Relaxed structures from a DFT study of As on Ga's site at the perfect screw dislocation in GaP (F-43m)

They can include metastable forms and reference structures, such as a clean host or a free molecule. Learned potentials proposed many of the starting structures, and made any amorphous part.

The defect in the dipole's cell (AsGa287P288), relaxed in r2SCAN:
576
Lattice="20.4179 -18.8984 1.9269 19.8643 18.8984 -1.9277 0 0 15.4207" pbc="T T T"
Ga 28.947 9.847 -0.95
P 13.309 8.985 -0.711
P 26.707 9.107 -0.741
P 24.491 5.95 -0.555
Ga 13.307 6.626 -0.643
Ga 15.533 9.789 -0.571
Ga 22.235 9.869 -0.555
Ga 24.45 13.039 -0.582
P 17.799 5.893 -0.482
Ga 20.021 6.701 -0.472
P 20.009 9.062 -0.512
P 15.529 12.151 -0.536
P 22.223 12.231 -0.494
Ga 17.749 12.96 -0.455
Ga 17.83 3.535 -0.341
P 17.726 15.32 -0.312
Ga 19.938 16.14 -0.288
Ga 15.798 0.371 -0.038
Ga 39.144 0.388 0.021
P 19.864 18.494 -0.032
Ga 5.56 0.46 0.095
P 24.67 -3.569 0.393
Ga 13.579 -2.837 0.368
P 5.473 2.806 0.369
Ga 34.576 3.489 0.395
Ga 26.903 -2.815 0.506
P 32.344 2.686 0.529
Ga 7.699 3.552 0.61
Ga 11.351 -6.045 0.737
P 11.396 -3.728 0.659
P 7.7 5.922 0.715
P 29.219 -6.688 0.832
As 28.921 -0.56 0.798
Ga 30.075 6.682 0.833
P 30.081 9.048 0.928
Ga 27.907 3.558 1.037
Ga 9.933 6.665 1.034
P 9.938 9.03 0.959
P 9.09 -6.691 1.064
P 27.843 5.93 1.109
Ga 31.441 -5.92 1.168
Ga 12.179 9.776 1.174
Ga 25.592 9.889 1.224
P 31.419 -3.532 1.259
P 12.241 2.681 1.297
P 14.44 5.86 1.329
P 25.59 12.256 1.3
Ga 6.766 -2.659 1.447
Ga 16.666 6.66 1.423
Ga 23.37 6.73 1.377
P 16.656 9.022 1.374
P 23.362 9.093 1.355
Ga 18.88 9.828 1.417
Ga 14.402 12.935 1.379
P 4.552 -3.495 1.514
Ga 33.654 -2.807 1.531
P 10.305 -0.548 1.502
P 25.667 2.78 1.482
Ga 14.457 3.497 1.472
P 21.146 5.923 1.462
P 18.867 12.189 1.467
Ga 21.089 12.998 1.458
P 18.955 2.746 1.622
Ga 21.17 3.562 1.6
P 21.054 15.357 1.613
P 33.512 -0.451 1.847
Ga 12.444 0.357 1.847
Ga 25.599 0.428 1.846
P 23.423 -0.393 1.92
Ga 2.192 0.422 1.923
Ga 19.039 0.393 1.901
Ga 35.763 0.367 1.933
P 16.832 -0.429 1.952
P 6.684 -0.322 2.003
P 19.217 -16.155 2.195
Ga 21.433 -15.339 2.213
P 21.331 -3.551 2.212
Ga 16.889 -2.786 2.192
P 21.409 -12.981 2.348
P 14.675 -3.6 2.314
Ga 23.545 -2.742 2.254
P 35.718 2.715 2.277
Ga 4.358 3.583 2.309
Ga 16.935 -12.243 2.388
Ga 23.633 -12.181 2.424
P 16.93 -9.88 2.441
Ga 19.154 -9.077 2.397
P 19.144 -6.715 2.352
Ga 14.683 -5.959 2.44
Ga 21.364 -5.91 2.361
P 14.708 -13.042 2.476
P 23.628 -9.821 2.456
P 25.853 -6.668 2.524
Ga 10.197 -2.796 2.496
Ga 12.455 -9.105 2.642
Ga 25.854 -9.024 2.59
P 28.103 -3.556 2.57
P 8.826 2.885 2.624
Ga 31.242 3.506 2.596
P 12.46 -6.748 2.661
Ga 28.097 -5.915 2.724
P 31.22 5.876 2.701
Ga 8.743 0.564 2.896
Ga 28.95 9.854 2.901
P 28.972 2.927 3.046
P 11.08 5.869 3.028
P 32.6 -6.766 3.09
Ga 7.964 -5.857 3.051
Ga 28.816 0.641 3.099
Ga 11.08 3.497 3.123
Ga 26.729 6.708 3.081
P 26.718 9.08 3.11
P 7.987 -3.48 3.215
Ga 30.313 -2.829 3.243
Ga 13.309 6.649 3.218
P 13.299 9.016 3.152
P 24.496 5.94 3.291
P 20.006 9.054 3.341
Ga 15.529 9.801 3.285
Ga 22.231 9.861 3.298
P 15.518 12.164 3.321
Ga 24.447 13.031 3.266
P 34.808 -3.602 3.435
Ga 24.526 3.578 3.399
P 17.792 5.881 3.372
Ga 20.015 6.692 3.38
P 22.222 12.223 3.359
Ga 17.742 12.969 3.402
Ga 3.404 -2.721 3.5
P 15.594 2.705 3.457
P 22.303 2.775 3.539
Ga 17.816 3.519 3.515
P 17.71 15.33 3.548
Ga 37.021 -2.788 3.556
Ga 19.925 16.147 3.573
P 3.261 -0.375 3.833
P 26.784 -0.356 3.786
P 36.956 -0.43 3.798
Ga 15.637 0.359 3.821
Ga 22.348 0.422 3.823
Ga 39.163 0.391 3.845
P 19.838 18.502 3.839
P 13.389 -0.456 3.92
P 20.156 -0.405 3.852
Ga 5.443 0.428 3.917
Ga 32.58 0.367 3.918
P 22.56 -16.122 4.118
P 18.008 -3.578 4.134
Ga 20.218 -2.76 4.11
Ga 18.081 -15.377 4.151
P 24.686 -3.512 4.245
Ga 13.526 -2.806 4.221
P 5.485 2.798 4.226
P 18.062 -13.015 4.295
Ga 20.286 -12.207 4.284
P 20.278 -9.845 4.327
P 22.494 -6.679 4.313
Ga 18.029 -5.938 4.273
Ga 26.906 -2.708 4.337
P 30.448 -0.568 4.289
Ga 34.596 3.502 4.271
P 24.756 -12.958 4.358
Ga 13.589 -12.26 4.448
Ga 15.812 -9.104 4.385
Ga 22.504 -9.042 4.367
P 15.809 -6.744 4.354
Ga 24.72 -5.877 4.405
P 32.377 2.691 4.438
Ga 26.982 -12.176 4.533
P 13.59 -9.903 4.522
P 26.983 -9.819 4.541
P 11.279 -3.505 4.494
Ga 7.69 3.669 4.507
Ga 11.299 -5.901 4.584
P 7.685 5.999 4.586
P 29.233 -6.726 4.699
Ga 30.08 6.677 4.693
Ga 29.223 -9.082 4.769
P 9.944 9.038 4.822
P 30.079 9.043 4.776
P 9.08 -6.674 4.924
Ga 9.939 6.676 4.892
Ga 31.49 -6.06 5.012
P 27.844 5.937 4.999
P 31.527 -3.738 5.088
Ga 27.841 3.573 5.087
Ga 12.178 9.789 5.062
Ga 25.585 9.883 5.063
P 12.23 2.632 5.182
P 14.436 5.84 5.181
Ga 23.368 6.72 5.227
P 16.655 9.018 5.224
P 23.359 9.083 5.205
P 25.576 12.244 5.151
Ga 6.785 -2.696 5.275
Ga 14.451 3.471 5.336
P 21.143 5.92 5.313
Ga 16.662 6.652 5.277
Ga 18.881 9.826 5.269
P 18.871 12.19 5.317
Ga 14.401 12.932 5.251
Ga 21.094 13.002 5.309
P 4.559 -3.509 5.362
Ga 33.71 -2.842 5.382
P 25.621 2.807 5.356
Ga 21.172 3.561 5.446
Ga 8.717 0.521 5.514
P 18.956 2.744 5.471
P 21.065 15.364 5.46
P 33.775 -0.485 5.713
P 16.825 -0.437 5.749
Ga 19.021 0.39 5.727
Ga 25.681 0.466 5.688
P 6.576 -0.371 5.792
P 23.476 -0.369 5.779
Ga 2.184 0.424 5.81
Ga 35.927 0.368 5.79
Ga 12.36 0.32 5.917
P 19.22 -16.154 6.044
Ga 16.878 -2.791 6.033
Ga 21.435 -15.341 6.063
P 14.667 -3.608 6.138
P 21.343 -3.54 6.073
Ga 23.556 -2.719 6.118
P 35.755 2.71 6.132
Ga 4.355 3.585 6.149
P 21.414 -12.981 6.201
Ga 16.939 -12.236 6.246
P 19.149 -6.709 6.212
Ga 21.371 -5.901 6.219
P 14.714 -13.035 6.344
Ga 23.637 -12.177 6.279
P 16.933 -9.874 6.301
P 23.63 -9.817 6.31
Ga 19.157 -9.07 6.255
Ga 14.68 -5.967 6.282
Ga 25.859 -9.031 6.439
P 25.851 -6.668 6.371
P 28.088 -3.528 6.378
P 8.822 2.759 6.414
Ga 12.452 -9.108 6.465
P 12.452 -6.748 6.457
Ga 28.083 -5.893 6.547
Ga 31.184 3.511 6.486
Ga 10.198 -2.891 6.564
P 30.433 -0.585 6.569
P 31.206 5.879 6.567
Ga 28.946 9.844 6.757
Ga 7.944 -5.872 6.916
Ga 30.338 -2.91 6.906
P 10.295 -0.567 6.908
P 11.069 5.861 6.879
Ga 26.703 6.756 6.938
P 32.592 -6.748 7.005
P 28.962 2.768 6.992
Ga 11.042 3.495 6.954
P 13.311 8.983 7.001
P 26.705 9.108 6.96
P 7.948 -3.509 7.1
Ga 13.308 6.624 7.069
Ga 15.535 9.789 7.141
Ga 22.235 9.867 7.149
Ga 24.45 13.039 7.12
P 17.801 5.891 7.227
P 24.485 5.95 7.15
Ga 20.023 6.698 7.236
P 20.01 9.06 7.196
P 15.53 12.151 7.177
P 22.223 12.23 7.213
P 34.798 -3.607 7.326
Ga 3.417 -2.711 7.347
P 15.623 2.711 7.319
Ga 24.5 3.591 7.29
Ga 17.75 12.961 7.256
Ga 37.01 -2.789 7.429
P 22.285 2.78 7.398
Ga 17.834 3.533 7.37
P 17.725 15.321 7.4
Ga 19.937 16.14 7.424
Ga 32.495 0.323 7.557
P 3.34 -0.362 7.692
P 20.124 -0.4 7.7
P 26.72 -0.372 7.681
P 36.947 -0.436 7.72
Ga 15.802 0.369 7.677
Ga 22.328 0.426 7.661
Ga 39.146 0.39 7.735
P 19.86 18.495 7.684
P 13.649 -0.481 7.76
Ga 5.56 0.461 7.806
Ga 28.855 0.542 7.924
P 22.554 -16.118 7.977
Ga 18.101 -15.366 8.008
P 17.994 -3.571 7.986
Ga 20.207 -2.755 7.962
P 18.072 -13.009 8.149
Ga 20.293 -12.203 8.137
Ga 18.02 -5.932 8.128
P 24.702 -3.516 8.099
Ga 13.579 -2.837 8.079
P 5.473 2.807 8.079
Ga 34.586 3.477 8.108
P 24.759 -12.952 8.216
P 20.284 -9.842 8.181
Ga 15.803 -9.098 8.242
Ga 22.508 -9.039 8.223
P 15.797 -6.735 8.21
P 22.5 -6.678 8.168
Ga 26.924 -2.701 8.197
Ga 13.577 -12.246 8.309
Ga 24.725 -5.876 8.26
P 32.365 2.64 8.258
Ga 7.7 3.553 8.32
Ga 26.98 -12.151 8.416
P 13.571 -9.878 8.378
P 26.985 -9.794 8.408
Ga 11.35 -6.047 8.447
P 11.396 -3.728 8.37
P 7.701 5.923 8.425
P 29.221 -6.681 8.54
Ga 29.227 -9.052 8.622
Ga 30.081 6.697 8.559
P 30.083 9.06 8.638
Ga 9.934 6.667 8.744
P 9.94 9.033 8.668
P 9.089 -6.693 8.772
P 27.825 6.02 8.84
Ga 31.437 -5.903 8.88
Ga 27.834 3.69 8.901
Ga 12.179 9.781 8.882
Ga 25.587 9.902 8.925
P 31.408 -3.505 8.979
P 12.243 2.68 9.008
P 14.443 5.859 9.039
P 25.589 12.265 9.004
Ga 16.668 6.659 9.133
Ga 23.366 6.737 9.087
P 16.658 9.021 9.084
P 23.36 9.098 9.062
Ga 18.883 9.827 9.126
Ga 14.402 12.937 9.09
P 4.553 -3.495 9.221
Ga 33.655 -2.803 9.244
Ga 6.766 -2.659 9.155
P 10.306 -0.547 9.212
P 25.633 2.81 9.211
Ga 14.459 3.496 9.183
P 21.146 5.923 9.173
P 18.869 12.188 9.177
Ga 21.091 12.997 9.167
P 18.959 2.746 9.335
Ga 21.173 3.561 9.315
P 21.055 15.355 9.322
Ga 25.588 0.444 9.548
P 33.499 -0.455 9.563
P 23.415 -0.375 9.635
Ga 2.189 0.423 9.636
Ga 12.446 0.357 9.559
Ga 19.049 0.394 9.627
Ga 35.751 0.364 9.647
P 16.84 -0.428 9.67
P 6.684 -0.321 9.713
P 19.221 -16.153 9.907
Ga 21.436 -15.335 9.924
P 21.338 -3.544 9.921
Ga 16.891 -2.785 9.905
P 14.678 -3.597 10.026
Ga 23.551 -2.723 9.963
P 35.723 2.713 9.993
Ga 4.358 3.585 10.019
P 21.414 -12.975 10.059
Ga 16.935 -12.245 10.098
Ga 23.637 -12.172 10.134
Ga 19.155 -9.074 10.107
P 19.147 -6.712 10.062
Ga 21.369 -5.903 10.07
P 14.708 -13.051 10.188
P 16.931 -9.881 10.151
P 23.635 -9.808 10.166
P 25.864 -6.64 10.231
Ga 14.685 -5.957 10.152
Ga 10.198 -2.794 10.207
Ga 25.861 -9.004 10.299
P 28.121 -3.483 10.253
P 8.826 2.886 10.334
Ga 31.218 3.509 10.313
Ga 12.459 -9.099 10.354
P 12.462 -6.744 10.372
Ga 28.103 -5.863 10.411
P 31.223 5.882 10.416
Ga 28.88 0.612 10.548
Ga 8.744 0.565 10.605
Ga 28.952 9.87 10.614
P 11.081 5.869 10.737
P 32.599 -6.759 10.796
Ga 7.964 -5.853 10.759
P 28.961 2.932 10.783
Ga 11.08 3.498 10.833
Ga 26.706 6.777 10.811
P 26.709 9.13 10.822
P 7.988 -3.477 10.924
Ga 13.31 6.65 10.926
P 13.3 9.017 10.858
Ga 30.316 -2.771 10.976
P 24.489 5.968 11.006
Ga 15.53 9.801 10.995
Ga 22.233 9.863 11.009
P 15.519 12.164 11.031
Ga 24.448 13.031 10.977
P 34.805 -3.6 11.148
Ga 24.515 3.61 11.13
P 17.793 5.882 11.083
Ga 20.017 6.694 11.093
P 20.008 9.055 11.052
P 22.223 12.224 11.069
Ga 17.742 12.968 11.112
Ga 3.405 -2.722 11.209
P 15.596 2.706 11.169
Ga 17.818 3.521 11.227
Ga 37.018 -2.787 11.268
P 22.306 2.785 11.261
P 17.71 15.329 11.258
Ga 19.926 16.145 11.283
P 26.848 -0.318 11.448
P 3.261 -0.376 11.542
P 36.941 -0.431 11.517
Ga 15.639 0.361 11.534
P 19.837 18.5 11.548
P 13.392 -0.453 11.631
P 20.188 -0.395 11.579
Ga 5.443 0.428 11.626
Ga 22.391 0.433 11.565
Ga 32.542 0.382 11.641
Ga 39.152 0.39 11.56
P 22.56 -16.121 11.829
P 18.017 -3.572 11.845
Ga 20.23 -2.753 11.823
Ga 18.083 -15.377 11.863
Ga 13.529 -2.802 11.932
P 5.485 2.798 11.936
P 18.063 -13.014 12.005
Ga 20.287 -12.205 11.994
P 20.281 -9.842 12.036
P 22.501 -6.671 12.022
Ga 18.034 -5.933 11.983
P 24.697 -3.498 11.951
Ga 26.908 -2.663 12.027
P 30.383 -0.5 11.977
Ga 34.584 3.505 11.978
P 24.758 -12.955 12.067
Ga 15.815 -9.1 12.095
Ga 22.507 -9.036 12.078
P 15.814 -6.74 12.064
Ga 24.728 -5.865 12.116
Ga 13.59 -12.257 12.16
Ga 26.983 -12.171 12.241
P 13.593 -9.899 12.232
P 26.984 -9.813 12.248
P 11.281 -3.499 12.205
P 32.369 2.706 12.151
Ga 7.689 3.671 12.216
Ga 11.302 -5.893 12.295
P 7.684 6 12.293
P 29.23 -6.707 12.392
Ga 30.083 6.704 12.408
Ga 29.221 -9.067 12.47
P 9.941 9.043 12.526
P 30.087 9.066 12.485
P 9.082 -6.661 12.633
Ga 9.938 6.681 12.598
Ga 31.487 -6.046 12.716
P 27.84 6.005 12.691
P 31.527 -3.726 12.789
Ga 27.895 3.662 12.821
Ga 12.177 9.79 12.767
Ga 25.582 9.895 12.789
P 12.229 2.633 12.892
P 14.435 5.842 12.891
Ga 23.366 6.729 12.949
P 16.656 9.018 12.934
P 23.357 9.091 12.922
P 25.575 12.253 12.868
Ga 6.785 -2.695 12.985
Ga 14.45 3.473 13.046
P 21.143 5.925 13.028
Ga 16.662 6.653 12.987
Ga 18.882 9.827 12.98
P 18.872 12.19 13.027
Ga 14.399 12.933 12.959
Ga 21.096 13.001 13.02
P 4.56 -3.509 13.072
Ga 33.705 -2.836 13.095
P 25.657 2.876 13.064
Ga 8.716 0.523 13.224
P 18.956 2.747 13.184
Ga 21.171 3.567 13.163
P 21.066 15.362 13.17
P 33.735 -0.479 13.439
Ga 19.029 0.392 13.441
Ga 25.817 0.549 13.355
P 6.576 -0.37 13.501
P 16.832 -0.434 13.46
P 23.585 -0.344 13.52
Ga 2.183 0.422 13.519
Ga 35.899 0.368 13.508
Ga 12.357 0.322 13.627
Ga 16.884 -2.787 13.743
P 19.218 -16.155 13.756
Ga 21.434 -15.343 13.774
P 14.672 -3.603 13.848
P 21.36 -3.528 13.784
Ga 23.579 -2.707 13.831
P 35.744 2.713 13.842
P 21.413 -12.982 13.911
P 19.155 -6.703 13.921
Ga 21.379 -5.894 13.928
Ga 4.354 3.583 13.859
Ga 16.939 -12.234 13.956
Ga 23.637 -12.178 13.989
P 16.936 -9.871 14.011
P 23.63 -9.818 14.019
Ga 19.16 -9.067 13.964
Ga 14.685 -5.961 13.991
P 14.716 -13.03 14.054
Ga 25.86 -9.031 14.147
P 25.855 -6.669 14.079
P 28.094 -3.526 14.075
P 8.821 2.761 14.124
Ga 12.459 -9.096 14.174
P 12.457 -6.738 14.166
Ga 31.098 3.523 14.175
Ga 28.089 -5.89 14.251
Ga 10.198 -2.889 14.275
P 31.215 5.893 14.271
P 30.412 -0.548 14.363
P 28.971 2.61 14.544
Ga 7.945 -5.867 14.63
Ga 30.346 -2.895 14.615
P 10.293 -0.565 14.619
P 11.067 5.864 14.587
P 32.59 -6.749 14.706
Ga 11.04 3.498 14.662
Ga 26.716 6.753 14.66
P 7.948 -3.505 14.812
P 34.798 -3.606 15.033
P 15.62 2.713 15.029
Ga 24.509 3.587 14.999
Ga 37.01 -2.79 15.138
Ga 3.418 -2.713 15.059
P 22.291 2.782 15.11
Ga 32.487 0.38 15.298
P 26.753 -0.477 15.439
P 3.342 -0.364 15.401
P 20.144 -0.396 15.406
P 36.944 -0.437 15.424
Ga 22.355 0.428 15.365
P 13.646 -0.48 15.468
P 22.554 -16.12 15.687
Ga 18.092 -15.37 15.718
P 17.999 -3.568 15.695
Ga 20.214 -2.752 15.67
Ga 20.288 -12.21 15.847
Ga 18.024 -5.929 15.837
P 18.067 -13.012 15.859
P 24.758 -12.955 15.926
P 20.277 -9.851 15.891
Ga 22.5 -9.054 15.933
P 15.801 -6.73 15.92
P 22.486 -6.698 15.879
Ga 13.576 -12.236 16.015
Ga 15.807 -9.092 15.951
Ga 24.709 -5.917 15.972
Ga 26.979 -12.154 16.126
P 13.576 -9.869 16.087
P 26.984 -9.799 16.118
Ga 29.226 -9.056 16.33
